DFT results

We ran r2SCAN on Ir<sub>4</sub>Ni<sub>3</sub>Mo<sub>2</sub> [C2/m] and found that its resistivity times mean free path along worst axis is 11.4 ×10⁻¹⁶ Ω m² and its spin polarisation of current is 2 %. We ran r2SCAN on HfRb<sub>4</sub>O<sub>4</sub> [P-1] and found that its field gradient Vzz (Hf) is -10.1 ×10²¹ V/m², its field gradient's asymmetry (Hf) is 0.79, its quadrupole coupling size (Hf) is 825 MHz and its highest NQR line (Hf) is 165 MHz. When Ga<sub>16</sub>Rh<sub>7</sub>Ti<sub>6</sub> [Fm-3m] is calculated with r2SCAN, the energy of formation is -0.60 eV per atom. When Sr2Cu4AsP3 [P-4m2] is calculated with r2SCAN (remark: metallic, and in good metals electrons carry most of the heat), the bulk over shear modulus is 2.06, the longitudinal sound speed is 5.10 km/s, the transverse sound speed is 2.77 km/s, the mean sound speed is 3.09 km/s, the Debye temperature is 357 K and the minimum lattice thermal conductivity is 0.89 W/(m K). We ran r2SCAN+rVV10 on Bi<sub>2</sub>MgSrNa<sub>2</sub> [Pmc2<sub>1</sub>] and found that its bulk modulus is 29 GPa. When ReTl<sub>2</sub>I<sub>4</sub>Cl<sub>2</sub> [C2/m] is calculated with HSE06, the computed band gap is 1.90 eV. When ErDyO<sub>2</sub>Te [P2<sub>1</sub>/m] is calculated with r2SCAN, the volume is 19.9 Å³ per atom. We ran r2SCAN on CrW<sub>3</sub>Ta<sub>4</sub> [P4/mmm] and found that its permittivity at 633 nm (ε1) is -0.91 and its permittivity at 633 nm (ε2) is 17.